Calculated properties

rhombohedral As4S3SiY8 (R-3m, No. 166)
functional: DFT (r2SCAN)
11 component of the elastic stiffness tensor in Voigt notation: 158 GPa
12 component of the elastic stiffness tensor in Voigt notation: 40.8 GPa
13 component of the elastic stiffness tensor in Voigt notation: 53.8 GPa
33 component of the elastic stiffness tensor in Voigt notation: 143 GPa
44 component of the elastic stiffness tensor in Voigt notation: 71.0 GPa
14 component of the elastic stiffness tensor in Voigt notation: -18.1 GPa

tetragonal Al2Co2FeIr2Ti (P-4m2, No. 115)
functional: DFT (r2SCAN)
principal component of the electric field gradient at the titanium site: -0.15 ×10²¹ V/m²
Ti quadrupolar asymmetry parameter ηQ: 0.00
absolute value of eQV_zz/h at the titanium nucleus: 0.913 MHz
position of the highest-frequency peak in the titanium NQR spectrum: 0.196 MHz
principal component of the electric field gradient at the iron site: 0.15 ×10²¹ V/m²
Fe quadrupolar asymmetry parameter ηQ: 0.00